monoclinic Ga<sub>2</sub>Si<sub>2</sub>O<sub>7</sub> (C2/m), (110) facet, 14.5 Å film; r2SCAN+D4; conduction band minimum below the vacuum level: 4.36 eV
rhombohedral Ca-Au-Sn compound Ca<sub>3</sub>Au<sub>4</sub>Sn (R-3m); optB88-vdW; average DOS within approximately ±0.4 eV of the Fermi level: 0.403 states/eV per atom
rhombohedral Y<sub>8</sub>SiAs<sub>4</sub>S<sub>3</sub> (R-3m), neutral Ne interstitial defect, 32-atom cell, from the pure elements; SCAN+rVV10 (remark: doubtful: it includes the strain energy of another functional's geometry); E<sub>f</sub>: 2.62 eV
orthorhombic ZnCdSe<sub>2</sub> (zinc cadmium selenide) (Pmn2<sub>1</sub>); MVS; E<sub>onset</sub> (α = 10 μm⁻¹): 3.694 eV; reflectivity R(λ = 589 nm): 17.77 %; index of refraction n for 589 nm light: 2.457; extinction coefficient κ (λ = 589 nm): 0.001; index of refraction n for 193 nm light: 2.230; extinction coefficient κ (λ = 193 nm): 1.466
Pd2NiAu (R-3m), (10-10) surface, 4.8 Å film; r²SCAN; magnetic moment: 0.37 μ_B/atom
orthorhombic ScNiAlO<sub>4</sub> (scandium nickel aluminum oxide) (Imma), neutral missing O atom (2-fold site), 28-atom cell, from the pure elements; r2SCAN+rVV10 (remark: not the ground state; doubtful: it includes the strain energy of another functional's geometry); E<sub>f</sub>: 6.08 eV
orthorhombic Cr<sub>3</sub>CAs (Cmcm), (110) facet, 11.2 Å film; GGA-PBEsol (remark: not the ground state; doubtful); work function φ: 4.13 eV
CdGeBr4 (C2/m), sheet, 2 layers; HSE; calculated bandgap: 3.51 eV
monoclinic Ta<sub>7</sub>Se<sub>12</sub> (tantalum selenide) (C2/m); PET-OMat-S (machine-learned potential) (remark: doubtful: it includes the strain energy of another functional's geometry); formation energy: -0.77 eV per atom
orthorhombic YNbN<sub>2</sub>O (Pmc2<sub>1</sub>); rMGGAC; reciprocal of the direction-averaged inverse hole effective mass: 0.949 m_0
rhombohedral MgHgS<sub>2</sub> (magnesium mercury sulfide) (R-3m); DD-PBE0; calculated widest gap in the density of states around E<sub>F</sub>: 2.608 eV; calculated occupied-unoccupied gap: 2.608 eV
BaAg2 (P6/mmm), (11-20) surface, 14.4 Å film; DFT-LDA (remark: doubtful: it includes the strain energy of another functional's geometry); γ<sub>surf</sub>: 0.76 J/m²
Mg4AgIn5, (110) film, about 9 Å thick, with Cd for the outermost In; GGA-PBEsol (remark: doubtful: a label or description may not fit the structure that was computed); first-neighbor distance from a substitutional site to the film's host atoms: 2.946 angstrom
orthorhombic Hf-Zr-Ti-In compound Hf<sub>2</sub>Zr<sub>3</sub>TiIn<sub>2</sub> (Fmmm); r²SCAN; average DOS within approximately ±0.4 eV of the Fermi level: 0.931 states/eV per atom; ΔE<sub>mix</sub> vs. P4/mmm HfTi<sub>2</sub>In and P4/mmm HfZr<sub>2</sub>In: 14.85 meV per atom
cubic perovskite SrFeO<sub>3</sub>, P-on-O substitution, 1 in 24; BLYP; average DOS within approximately ±0.4 eV of the Fermi level: 0.344 states/eV per atom; total spin magnetic moment of the cell: 28.59 Bohr magnetons; maximum local spin moment: 3.414 Bohr magnetons
MgTiZn2 (P4/mmm), Hg substituting for Zn, 1 in 16; GAM; average DOS within approximately ±0.4 eV of the Fermi level: 0.585 states/eV per atom
CdZn2SSe2 (I-4m2), Br substituting for Se, 1 in 10; r²SCAN; ΔE<sub>sub</sub>: 1.35 eV
hexagonal Ca-Rh-In compound Ca<sub>2</sub>RhIn<sub>3</sub> (P6<sub>3</sub>/mmc); GGA-PBEsol; formation energy: -0.50 eV per atom
trigonal V<sub>2</sub>WMoS<sub>8</sub> (vanadium tungsten molybdenum sulfide) (P3m1), neutral Mo on the vanadium site (site 1 of 2), 36-atom cell, from the pure elements; r2SCAN+D3(BJ); E<sub>f</sub>: 0.50 eV
cubic Pu<sub>4</sub>Sb<sub>3</sub>P (Pm-3m); GGA-PBEsol; average DOS within approximately ±0.4 eV of the Fermi level: 3.420 states/eV per atom; spin polarization near the Fermi level: 95.67 %; polycrystalline shear modulus in the Voigt-Reuss-Hill approximation: 37.21 GPa; polycrystalline Young's modulus (Hill): 94.47 GPa; maximum local spin moment: 4.791 Bohr magnetons; ΔE<sub>mix</sub> vs. Fm-3m PuSb and Fm-3m PuP: 96.91 meV per atom
tetragonal La<sub>2</sub>NTe (P4/nmm); r²SCAN; formation energy: -1.76 eV per atom
tetragonal Ti-Co-Ir compound Ti<sub>8</sub>Co<sub>5</sub>Ir<sub>3</sub> (I4/mmm); r²SCAN (remark: doubtful: the cell and its end members may not have kept one structure); ΔE<sub>mix</sub> vs. P4/mmm TiIr and P4/mmm TiCo: -44.31 meV per atom
rhombohedral Mn<sub>3</sub>Cr<sub>5</sub>Fe<sub>3</sub>Si<sub>5</sub> (manganese chromium iron silicide) (R3m); MACE-MPA-0 (machine-learned potential); polycrystalline shear modulus in the Voigt-Reuss-Hill approximation: 85.39 GPa; polycrystalline Young's modulus (Hill): 219.4 GPa; highest phonon frequency at q = 0 for the cell used in the calculation: 397.8 cm^-1; ΔE<sub>mix</sub> vs. Pm-3m Mn<sub>3</sub>Fe<sub>8</sub>Si<sub>5</sub> and Pm-3m Mn<sub>3</sub>Cr<sub>8</sub>Si<sub>5</sub>: -22.91 meV per atom; Voigt-Reuss-Hill Poisson ratio ν<sub>VRH</sub>: 0.285; polycrystalline longitudinal sound velocity: 6.476 km s⁻¹
tetragonal Al<sub>5</sub>P<sub>4</sub>Sb (I-4), neutral Al on the Sb site, 40-atom cell, from the pure elements; PET-OMat-S+D3(BJ) (machine-learned potential); E<sub>f</sub>: 2.91 eV